formula; space group; case; functional; remark; result
α-cristobalite SiO2(101) with a single-silanol density of 4.9 nm⁻²; -; "reaction O-ZnMe* + NH3 → O-Zn(NH2)* + CH4 (co-reactant's ligand exchange; following O-H* + ZnMe2 → O-ZnMe* + CH4; the grafted Zn is bonded to one O of the surface), 1.63 nm² supercell"; HSE06-D3(BJ)//r²SCAN+rVV10 with a CCSD(T) cluster correction; not checked against measurements; "adsorption energy prior to reaction (negative values indicate binding) -0.96 eV; net energy change from isolated reactants to isolated products -0.29 eV; reaction energy from isolated reactants to adsorbed products (before desorption) -0.41 eV; volatile by-product desorption energy 0.11 eV"
the gas-phase abstraction ScBr3 + CH3 → ScBr2 + CH3Br; -; -; PBE0-D3(BJ)//ωB97X-D3(BJ); "the same calculation in ωB97M-V missed its lab check on activation energies; the saddle lies below the separated products"; 298 K activation enthalpy for the doublet channel measured from the separated-reactant asymptote 53.1 kJ/mol
hexagonal lanthanum oxide; -; Bi_La center, net spin moment: 0 μB for charge +2, 1 μB for charge +1; DD-r²SCAN; "one charge is never the lowest (negative U); one vibration describes it poorly; such values missed their lab check"; "S (q = +2, from the q = +1 geometry) 67; effective vibrational quantum ħΩ at charge +2 along the generalized coordinate Q between charge states +2 and +1 28 meV; S (q = +1, from the q = +2 geometry) 49; effective vibrational quantum ħΩ at charge +1 along the generalized coordinate Q between charge states +2 and +1 31 meV; FWHM at 0 K of the luminescence from electron capture by a centre of charge +2 0.43 eV"
monoclinic hafnium oxide; No. 14; nearest-neighbor F_i–Nb_Hf pair, charge -1, spin 1/2, about C1 symmetry, nucleus: Nb with 7 O at 2.02 to 2.35 Å and 1 F at 2.50 Å, part of the defect and with the most spin; PBEsol on HSE06 geometries; "transition-metal guests' couplings missed their lab check; much of the isotropic part may be the PAW potential's error; the PAW potential put a test molecule's isotropic part far off; the orbital term is left out, and may be large"; isotropic hyperfine parameter a(⁹³Nb) -172 MHz
NH2/NH-terminated β-Si3N4(0001) (6.0 NH2 nm⁻², 6.0 NH nm⁻²); -; "band of the rock of CH3 bonded to N (the 2nd highest in wavenumber of 3 such; 2 modes per cell) at the reacting site before the step N-Hf(NH2)(NMe2)2* + NH3 → N-Hf(NH2)2(NMe2)* + HNMe2 (earlier: Hf(NMe2)4 binds at N-H and loses NMe2 as HNMe2, then NH3 replaces the grafted group's NMe2 with NH2, releasing HNMe2), cell area 1.5 nm²"; rev-vdW-DF2; such values missed their lab check in r2SCAN+rVV10; intensity-weighted average harmonic wavenumber 1114 cm-1
cyclo[C(CH3)N(CH3)SiN(CH3)]* → SiN(C(CH3)(NCH3))(CH3)* over the (111)-oriented Ni surface; -; -; optB88-vdW//rev-vdW-DF2; not checked against measurements; ΔE of reaction with adsorbates at infinite separation -0.25 eV
stibnite (antimony trisulfide); -; F_i center; HSE06; "a lower state may be missing; an unsure finite-size correction; the guest may have taken a host atom's site; this method missed its lab check"; "(3+/5+) level relative to the valence band maximum 0.49 eV; (3+/5+) level's depth below the conduction band minimum 1.34 eV"
restructured C54 TiSi2(001) with 3.8 S nm⁻² adsorbed on the initially bare surface; -; 1.57 nm² surface cell; rev-vdW-DF2//r²SCAN+rVV10; a rebuilt layer, which a real surface needn't reach; "surface work function 4.41 eV; Φ(modified) − Φ(unmodified) -0.18 eV"
cassiterite (tin dioxide); -; P_O center, 1E20 defects/cm3 of charge +3, P shifted off its lattice site (interstitial-like, adjacent vacancy), phonon scattering by carriers not included; PBEsol (partly with r²SCAN force constants) + T-matrix and Boltzmann transport; "the same calculation in r2SCAN missed its lab check on dopants that give free carriers; the defect's scattering is probably a little low"; "phonon thermal conductivity normal to the c-axis at room temperature 14.8 W m-1 K-1; κL ∥ c at room temperature 21.2 W m-1 K-1"
InF3(01-12); -; reaction In* + F* + iPrOH(g) → In(OiPr)* + HF(g) at a top In atom (originally bonded to 6 F), 1.17 nm² cell; ωB97M-V//r²SCAN+rVV10; not checked against measurements; reaction energy of the ligand's uptake -0.12 eV
Mo interstitial in a-Y2O3; -; charge state +3, averaged over cells; r²SCAN+rVV10 on r²SCAN geometries; "not checked against measurements; a learned potential made the glass; a lower path may be missing; the glass settles at the lowest site, which raises the barrier"; activation barrier for moving 10 Å from the ground-state site 4.53 eV
Co on Mo's site beside a vacancy of Te in free-standing monolayer 2H-MoTe2; -; -; rev-vdW-DF2; not checked against measurements; formation energy when neutral (from hcp Co, bcc Mo and solid Te) 3.10 eV